{"compound": "reaction Si2H6* → 2 SiH3* on Ni/Si-terminated NiSi(111) precovered with 1.9 dmap per nm²", "system": "1.54 nm² cell, dmap: 1-dimethylamino-2-propoxide", "method": "rev-vdW-DF2", "remark": "not checked against measurements; an adsorbed state may be short-lived; the layer has a lower arrangement that the search missed", "ΔE of reaction with adsorbates at infinite separation [eV]": -1.42}
{"compound": "Si(OH)3-NHSiH3 + H3O⁺ acid hydrolysis reaction in water (Si–N cleavage, silicon nitride cluster model)", "system": "A-type (associative) path, +1 explicit H2O, 1 M etchant", "method": "r2SCAN-D4/SMD//B3LYP-D4", "remark": "this method missed its lab check; with so few waters the separated reactants lie too high, so the etchant seems too reactive", "relative Gibbs energy of the pre-reactive complex (25 °C, separated reactants as zero) [kJ/mol]": 9.4, "Gibbs free energy of the first transition state (Si-O bond formation) relative to the separated reactants at 25 °C [kJ/mol]": 21.5, "ΔGIM relative to the sum of the isolated reactants (adduct intermediate, T = 25 °C) [kJ/mol]": 14.2, "G(TS2) − G(separated reactants) for Si–N bond breaking with H transfer at 25 °C [kJ/mol]": 21.1, "Gibbs free energy of the product complex relative to the separated reactants at 25 °C [kJ/mol]": -48.5}
{"compound": "β-Si3N4(0001) with 6.0 NH2 and 6.0 NH per nm²", "system": "band of the bend of NH bonded to two Si (2 modes per cell) at the reacting site before the step N-H* + Si(nPr)Cl3 → N-Si(nPr)Cl2* + HCl, 1.5 nm² cell", "method": "PBEsol", "remark": "not checked against measurements; rough, from few k-points", "total in-plane IR intensity per cell (both components added) [km/mol]": 440}
{"compound": "wurtzite GaN", "space_group": "P63mc", "system": "Li on Ga's site next to interstitial F, charge -2, spin 1/2, about Cs symmetry, nucleus: Ga with 4 N at 1.95 to 1.97 Å, 2.66 Å from the atom with the most spin", "method": "HSE06", "⁶⁹Ga quadrupole coupling constant [MHz]": 6.73, "nuclear quadrupole coupling asymmetry η": 0.52, "spin-up minus spin-down electron count in the atom's Voronoi cell [electrons]": 0.000, "site-projected net spin of s character (PAW sphere) [electrons]": -0.002, "p-projected spin magnetization within the atom's PAW sphere [electrons]": -0.004, "integrated d spin density inside the atomic PAW sphere [electrons]": 0.003}
{"compound": "AlInP2", "space_group": "P-4m2", "system": "point defect Zn_Al, chemical potentials referenced to the elemental phases", "method": "HSE06", "remark": "not checked against measurements", "ΔHf (EF = E_VBM + Eg/2) [eV]": 0.86, "lowest-formation-energy charge state at midgap [e]": -1, "defect formation energy at the valence band maximum (q = 0) [eV]": 1.80, "defect formation energy at the valence band maximum (q = -1) [eV]": 2.00}
{"compound": "amorphous In-Ga-O with In:Ga = 2:1", "system": "In atom (bonded to 6 O; 3.76 Å from the defect) at an O vacancy with one H 2.6 Å away (charge -1; as H on metal; the missing O was bonded to 3 In and 1 Ga; the metals nearest to the vacant site are In at 1.7 Å, Ga at 2.2 Å, In at 2.2 Å, Ga at 2.5 Å and Ga at 3.5 Å)", "method": "HSE06 on r2SCAN geometries", "remark": "such values missed their lab check, which had only other elements; a learned potential made the glass; metals trap two of the electrons, and in HSE06 such forms are almost never as stable as charge +1", "¹¹⁵In nuclear quadrupole coupling constant (C_Q) [MHz]": 67}
{"compound": "Ga on Si's site near the interface of SiO2 on the polar faces of GaN", "system": "5.9 Å into the amorphous SiO2 from interface 1, the Ga face, (0001), of GaN against SiO2, at a site bonded to 4 O", "method": "r2SCAN", "remark": "one site in one model; the same calculation in HSE06 missed its lab check", "(0/-1) charge transition level above the VBM of GaN [eV]": 0.04}
{"compound": "cleavage of the Si-H bond of Si(OSiH3)(SiH3)2-H by H2O with H3PO4 assistance in water (model of the native oxide of Si)", "system": "extra explicit waters: 3, etchant: 1 M, mechanism: associative", "method": "ωB97M-V/SMD//B3LYP-D4", "remark": "this method missed its lab check; the change with temperature is unreliable", "ΔG‡(80 °C, largest rise from reactants or any earlier minimum) [kJ/mol]": 115.9, "log10 of the pseudo-first-order Eyring rate constant per bond in s⁻¹ at 80 °C and 1 mol/L etchant": -4.3, "ΔG‡(160 °C, largest rise from reactants or any earlier minimum) [kJ/mol]": 132.9, "log10 of the pseudo-first-order Eyring rate constant per bond in s⁻¹ at 160 °C and 1 mol/L etchant": -3.1}